First-principles data

At the PBEsol at r2SCAN's lattice level, Al on Sc's site next to interstitial H in cubic Sc2O3 in Ia-3 (charge +1, C1 symmetry) shows a H-O bond distance at the defect site of 1.015 Å, a H···A distance (A = nearest acceptor faced by the defect H, here O) of 1.689 Å and a mean separation of the defect's aluminum atom from 2 neighbouring oxygen atoms of 1.928 Å.
According to DFT (r2SCAN), La on Hf's site next to interstitial H in monoclinic HfO2 in P21/c (charge 0, C1 symmetry) has a H-O bond distance at the defect site of 0.977 Å, a H···A distance (A = nearest acceptor faced by the defect H, here O) of 1.887 Å and a total spin magnetic moment of 0 μ_B.